DFT results

Within PBE+D3(BJ), rhombohedral Ga₂NP(112̄0) surface (space group R3m, No. 160) (5.3 Å slab) is found to have an electron affinity (EA) of 4.5 eV.
The (111) surface of Cs2ZrI6 (space group Fm-3m) (6.7 Å film) was studied in PBEsol, where its surface formation energy equals 0.1 J/m^2.
Within MACE-MPA-0 (machine-learned potential), tetragonal Y₂PBr₂Cl (space group P4/mmm, No. 123) is found to have an isotropic shear modulus μ (Hill approximation) of 25.65 GPa, a Young's modulus E in the Hill approximation of 65.47 GPa, a C11 of 109.5 GPa, a C12 of 30.74 GPa, a C13 of -0.31 GPa and a C33 of 160.1 GPa.
Within LDA, cubic InCsF₃ (space group Fm3̄m, No. 225) is found to have a calculated bandgap energy of 2.5 eV.
Fe2ZrSi2 (space group I4/mmm) was studied in PET-OMat-S (machine-learned potential), where its E_form equals -0.7 eV per atom.
Within PBE, the (010) surface of YSc2AlN4 (space group C2/m) (4.8 Å film) is found to have a valence band maximum below the vacuum level of 3.4 eV.
Within PBEsol, a neutral H interstitial in AlN (space group F-43m) (54-atom cell) is found to have a calculated largest gap near E_F of 3.139 eV and a calculated ε(lowest unoccupied) − ε(highest occupied) of 0.000 eV. As measured, undoped AlN (zinc blende, F-43m) has a band gap of 5.34 eV (indirect).
The (0001) surface of beta-Sn3N4 (space group P63/m) (3.4 Å film) was studied in PBEsol, where its surface formation energy equals 0.9 J/m^2.